Computed values

formula; symmetry; case; method; remark; result
4H-SiC; P63mc; Y substitutional on C, polytype 4H, site C(k), defect charge +3, Y off-site after relaxation, similar to interstitial + adjacent vacancy; r2SCAN; -; "distance from Y to Si (the nearest Si among the neighbors of Y and of its starting site) 2.36 Å; stretching force constant between Y and Si (the nearest Si among the neighbors of Y and of its starting site) 14.9 eV/Å²; distance from Y to Si (the 2nd nearest Si among the neighbors of Y and of its starting site) 2.38 Å; stretching force constant between Y and Si (the 2nd nearest Si among the neighbors of Y and of its starting site) 16.8 eV/Å²; distance from Y to C (the 2 nearest C among the neighbors of Y and of its starting site) 2.43 Å; stretching force constant between Y and C (the 2 nearest C among the neighbors of Y and of its starting site) 5.8 eV/Å²"
diamond cubic Si; Fd-3m; Y at a substitutional site, defect charge +1, Y relaxes away from the ideal site; HSE06; rough, as its electronic state depends on the k-points; "distance from Y to Si (the 2 nearest Si among the neighbors of Y and of its starting site) 2.69 Å; stretching force constant between Y and Si (the 2 nearest Si among the neighbors of Y and of its starting site) 6.1 eV/Å²; distance from Y to Si (the 3rd to 4th nearest Si among the neighbors of Y and of its starting site) 2.85 Å; stretching force constant between Y and Si (the 3rd to 4th nearest Si among the neighbors of Y and of its starting site) 4.8 eV/Å²"